DFT-r2SCAN predicts that Ir5Si4(0001) (No. 166) has a surface energy of 0.73 J/m².
DFT-r2SCAN gives Ti5Pd25Te8(001) (No. 87) an adsorption energy of whole H2S in r2SCAN of -0.17 eV.
DFT-r2SCAN predicts that an isolated Cu impurity in Fe4Co3Si (No. 166) has a heat of solution of Cu of 0.58 eV, a heat of solution of Cu at saturation of 0.58 eV, a change of volume by one atom of Cu of 1.7 Å³ and an excess of the heat at saturation over that from the element of 0.00 eV.
DFT-r2SCAN predicts that Ta2Nb3Ni17TlSb2 (P4/mmm) has an energy of formation of -0.24 eV per atom.
DFT-r2SCAN predicts that Zn4O(BO3)2 (F4132) has a volume of 11.0 Å³ per atom.
r2SCAN+rVV10 predicts that K2Li6ThTe6 (No. 148) has a mean surface energy of the equilibrium shape of 0.37 J/m², a share of the equilibrium shape on its main form of face of 50 %, a flatness of the equilibrium shape of 1.07, an elongation of the equilibrium shape of 1, a sphericity of the equilibrium shape of 0.91 and a formation energy of a 5 nm particle of -1.186 eV per atom.
DFT-r2SCAN gives BaLaZr3Os2SnS (P4/nmm) a density of 7.92 g/cm³, an energy above competing phases of 18 meV/atom, a cohesive energy of 6.08 eV/atom and a states at Fermi level of 0.29 per eV per atom.
DFT-r2SCAN predicts that Rb3Nb8O12 (No. 107) has an energy of formation of -2.31 eV per atom.